compound  symmetry  system  functional  remark  max. power factor/τ (T = 300 K) [×10¹⁰ W/(m K² s)]  max. power factor/τ (T = 600 K) [×10¹⁰ W/(m K² s)]  max. power factor/τ (T = 900 K) [×10¹⁰ W/(m K² s)]
Sr2BiGaO6  I4/m, no. 87  negative charge carriers (e⁻)  r2SCAN with spin–orbit coupling  The undoped crystal's own electrons and holes change the coefficient by 10 μV/K or more up to 10¹⁸ per cm³ at 900 K, and the second set's often at heavier doping and lower temperature too. Those values hang on the gap, and on giving electrons and holes the same relaxation time. r2SCAN usually makes a gap too narrow. HSE06 gives these bands a gap of 1.80 eV  2.4  6.6  12